Computed values

| Compound | System | Theory | Remark | Result |
|---|---|---|---|---|
| solid Al2(C4H7O3)2(Me)4 (C4H7O3 has SMILES COC(=O)C(C)[O-]) | hypothetical molecular crystal, P21/c, primitive cell containing 2 f.u., structure prototype: the Ga analog | r2SCAN+rVV10//rev-vdW-DF2 | the same calculation in rev-vdW-DF2 missed its lab check on differences between like compounds; melting and decomposition are ignored | log₁₀[p$_{vap}$(25 °C)/Pa] -6.8; log₁₀[p$_{vap}$(100 °C)/Pa] -1.6; log₁₀[p$_{vap}$(150 °C)/Pa] 0.9; log₁₀[p$_{vap}$(200 °C)/Pa] 2.8; temperature at which the vapour pressure of the solid reaches 1 Torr 454 K |
| vacant molybdenum site in free-standing monolayer MoS$_{2}$ (2H polytype) with both in-plane lattice constants expanded by 2% | - | r2SCAN+rVV10 | not checked against measurements | defect formation energy in the neutral charge state, with the Mo chemical potential set by bcc Mo 7.11 eV; formation energy at q = 0 under molybdenum-rich conditions 7.11 eV; formation energy at q = 0 under sulfur-rich conditions 4.38 eV |